At the r2SCAN+rVV10 level, dimethylbis(methylcyclopentadienyl)hafnium adsorbed on TiN(111) with a full monolayer of O at the next-layer N lattice sites and 1/3 ML H bonded to O (cell footprint 1.62 nm²) shows a nearest-neighbor distance from the molecule's C to surface H of 2.14 Å and an adsorbate net charge from Bader analysis of 0.09 e.

At the transition-state theory on optB88-vdW//r2SCAN+rVV10 level, MoO2Cl2 adsorbed on a full inhibitor layer of (dimethylamino)trimethylsilane (bound by SiMe3(NMe2) → SiC5H14N* + ½ H2; 2.2 per nm²) on bare (101̄0) face of ruthenium (cell footprint 0.92 nm²) (remark: not checked against measurements; its electronic state is in doubt; r2SCAN+rVV10's magnetism here may be an artefact; with estimated vibrations) shows an Arrhenius activation energy of molecular desorption at 400 °C of 3.34 eV, a log10 of the molecular desorption rate constant in s⁻¹ at 250 °C of -14.8, a log10 of the molecular desorption rate constant in s⁻¹ at 400 °C of -7.6 and a log10 of the molecular desorption rate constant in s⁻¹ at 550 °C of -3.1.

According to transition-state theory on r2SCAN+rVV10, the reaction Mo(CO)5* + H2 → Mo(CO)4(H2)* + CO on amorphous HfO₂ with 6.7 OH groups per square nanometer and the Mo(CO)₅ adsorbate left when Mo(CO)₆ reacts and CO leaves (1.19 nm² supercell, gas pressure 10 Pa) (remark: not checked against measurements; one patch of a glass that a learned potential made) has an Arrhenius activation energy of the gaseous product's desorption step, 250 °C of 0.29 eV, a log10 of the pre-exponential of the product desorption step in s⁻¹ at 250 °C of 14.4 and a decadic logarithm of the rate constant for release of the gaseous product from the surface in s⁻¹ at 250 °C of 11.7.

At the transition-state theory on rev-vdW-DF2//r2SCAN+rVV10 level, the reaction Si-H* + Mo(PhEt)2 → Si-Mo(PhEt)(PhEt·H)* (Mo(PhEt)2 = bis(ethylbenzene)molybdenum) on α-cristobalite SiO₂(101) (Si-H coverage 4.9 nm⁻²) (1.63 nm² supercell, gas pressure 10 Pa) (remark: this method missed its lab check on sticking probabilities; a lower path may exist; the saddle may be that of another motion; with estimated vibrations) shows an Arrhenius activation energy of the surface reaction starting from the adsorbed state at 250 °C of 1.69 eV, a log10[k(250 °C)/s⁻¹] for the adsorbed precursor state reacting of -2.4 and a log₁₀ of the forward reaction rate per surface site (s⁻¹) at 250 °C, back reaction ignored of -12.2.

According to r2SCAN+rVV10, the reaction [C2H5S]* + Hf(NMe2)4 → NMe2* + [C2H5S]Hf(NMe2)3 (Hf(NMe2)4 = tetrakis(dimethylamido)hafnium) at a full inhibitor layer of diethyl disulfide (bound by Et2S2 → 2 C2H5S*; 2.7 per nm²), less one molecule per cell, on bare W(110) (1.48 nm² cell) (remark: an unconfirmed saddle) has a Bader partial charge on the reacting W atom in the transition-state structure of 0.38 e, a Bader partial charge on the reacting S atom in the transition-state structure of -0.68 e, a Bader partial charge on the reacting Hf atom in the transition-state structure of 2.36 e and a Bader partial charge on the reacting N atom in the transition-state structure of -1.19 e.

According to transition-state theory on rev-vdW-DF2//r2SCAN+rVV10, the reaction [C4H9S]* + Ru(EtCp)2 → EtCp* + [C4H9S]Ru(EtCp) (Ru(EtCp)2 = bis(ethylcyclopentadienyl)ruthenium) at a full inhibitor layer of butanethiol (bound by BuSH → C4H9S* + ½ H2; 5.9 per nm²), less one molecule per cell, on bare (100) face of copper (1.01 nm² supercell, gas pressure 10 Pa) (remark: not checked against measurements; a higher saddle may lie on the way; an inhibitor lifts off the surface, over an unknown barrier; crowded by its periodic images; from a constrained structure, not a true saddle; includes a rearrangement of the surface; the reference layer relaxed to a lower form; the top may be a constrained point on the way into the layer; with estimated vibrations) has a log10[k(250 °C)/s⁻¹] for the adsorbed precursor state reacting of -18.3.